DFT results

3C-SiC (F-43m), Ti on Si's site, neutral, 1e20 defects/cm³; r²SCAN + T-matrix and Boltzmann transport (remark: this method missed its lab check); average phonon-defect scattering rate at 2 THz due to the mass difference only: 0.035 ns⁻¹; average phonon-defect scattering rate at 3 THz due to the mass difference only: 0.20 ns⁻¹; average phonon-defect scattering rate at 4 THz due to the mass difference only: 0.80 ns⁻¹; average phonon-defect scattering rate at 6 THz due to the mass difference only: 8.1 ns⁻¹; average phonon-defect scattering rate at 8 THz due to the mass difference only: 55 ns⁻¹; average phonon-defect scattering rate at 12 THz due to the mass difference only: 33 ns⁻¹
zinc-blende InP (F-43m), Se on P's site, charge +1, no free-carrier scattering, 1e20 defects/cm³; r²SCAN + T-matrix and Boltzmann transport (remark: this method missed its lab check on dopants that give free carriers); average phonon-defect scattering rate at 0.5 THz due to the mass difference only: 0.0091 ns⁻¹; average phonon-defect scattering rate at 1 THz due to the mass difference only: 0.21 ns⁻¹; average phonon-defect scattering rate at 1.5 THz due to the mass difference only: 2.6 ns⁻¹; average phonon-defect scattering rate at 2 THz due to the mass difference only: 7.0 ns⁻¹; average phonon-defect scattering rate at 3 THz due to the mass difference only: 3.1 ns⁻¹
zincite (ZnO), Zr-on-Zn substitution, N_defect = 1e20 cm^-3, charge state +2, free-carrier scattering omitted; r²SCAN + T-matrix and Boltzmann transport (remark: this method missed its lab check on dopants that give free carriers; the change in the bonds probably reaches beyond the atoms calculated; the longest shear waves are probably too slow); average phonon-defect scattering rate at 0.5 THz due to the mass difference only: 0.0020 ns⁻¹; average phonon-defect scattering rate at 1 THz due to the mass difference only: 0.032 ns⁻¹
zinc-blende AlAs (F-43m, no. 216), Ge-on-Al substitution, N_defect = 1e20 cm^-3, charge state +1, free-carrier scattering omitted; r²SCAN + T-matrix and Boltzmann transport (remark: this method missed its lab check on dopants that give free carriers); average phonon-defect scattering rate at 0.5 THz due to the mass difference only: 0.0060 ns⁻¹; average phonon-defect scattering rate at 1 THz due to the mass difference only: 0.12 ns⁻¹; average phonon-defect scattering rate at 1.5 THz due to the mass difference only: 0.87 ns⁻¹; average phonon-defect scattering rate at 2 THz due to the mass difference only: 5.6 ns⁻¹; average phonon-defect scattering rate at 3 THz due to the mass difference only: 26 ns⁻¹; average phonon-defect scattering rate at 4 THz due to the mass difference only: 15 ns⁻¹
zinc-blende GaAs (F-43m, no. 216), Sr-on-Ga substitution, defect charge -1, Sr in a relaxed off-site position, scattering by free carriers excluded, 1e20 defects per cm³; HSE06 (partly with r²SCAN force constants) + T-matrix and Boltzmann transport (remark: the same calculation in r2SCAN missed its lab check on dopants that give free carriers; from a small supercell, whose images affect the defect strongly); average phonon-defect scattering rate at 0.5 THz due to the mass difference only: 0.00070 ns⁻¹; average phonon-defect scattering rate at 1 THz due to the mass difference only: 0.014 ns⁻¹; average phonon-defect scattering rate at 1.5 THz due to the mass difference only: 0.12 ns⁻¹; average phonon-defect scattering rate at 2 THz due to the mass difference only: 1.2 ns⁻¹; average phonon-defect scattering rate at 3 THz due to the mass difference only: 2.3 ns⁻¹; average phonon-defect scattering rate at 4 THz due to the mass difference only: 0.37 ns⁻¹
wurtzite AlN (P6_3mc, no. 186), As-on-N substitution, 1 × 10²⁰ cm⁻³ defects in the +1 charge state, 1 unpaired electron each, excluding scattering by free carriers; r²SCAN + T-matrix and Boltzmann transport (remark: this method missed its lab check on dopants that give free carriers; leaves out scattering by the defect's spin or reorientation); average phonon-defect scattering rate at 2 THz due to the mass difference only: 0.69 ns⁻¹; average phonon-defect scattering rate at 3 THz due to the mass difference only: 4.6 ns⁻¹; average phonon-defect scattering rate at 4 THz due to the mass difference only: 24 ns⁻¹; average phonon-defect scattering rate at 6 THz due to the mass difference only: 190 ns⁻¹; average phonon-defect scattering rate at 8 THz due to the mass difference only: 60 ns⁻¹; average phonon-defect scattering rate at 12 THz due to the mass difference only: 84 ns⁻¹
wurtzite InN, Mg-on-In substitution, N_defect = 1e20 cm^-3, charge state -1, free-carrier scattering omitted; HSE06 (partly with r²SCAN force constants) + T-matrix and Boltzmann transport (remark: the same calculation in r2SCAN missed its lab check on dopants that give free carriers); average phonon-defect scattering rate at 0.5 THz due to the mass difference only: 0.011 ns⁻¹; average phonon-defect scattering rate at 1 THz due to the mass difference only: 0.16 ns⁻¹; average phonon-defect scattering rate at 1.5 THz due to the mass difference only: 0.76 ns⁻¹; average phonon-defect scattering rate at 2 THz due to the mass difference only: 2.2 ns⁻¹; average phonon-defect scattering rate at 3 THz due to the mass difference only: 17 ns⁻¹; average phonon-defect scattering rate at 4 THz due to the mass difference only: 44 ns⁻¹
diamond (C), substitutional Zr, neutral, defect concentration 1 × 10²⁰ cm⁻³; PBEsol (partly with r²SCAN force constants) + T-matrix and Boltzmann transport (remark: the same calculation in r2SCAN missed its lab check; from a small supercell, whose images affect the defect strongly); average phonon-defect scattering rate at 4 THz due to the mass difference only: 3.1 ns⁻¹; average phonon-defect scattering rate at 6 THz due to the mass difference only: 36 ns⁻¹; average phonon-defect scattering rate at 8 THz due to the mass difference only: 540 ns⁻¹; average phonon-defect scattering rate at 12 THz due to the mass difference only: 130 ns⁻¹; average phonon-defect scattering rate at 16 THz due to the mass difference only: 64 ns⁻¹; average phonon-defect scattering rate at 24 THz due to the mass difference only: 79 ns⁻¹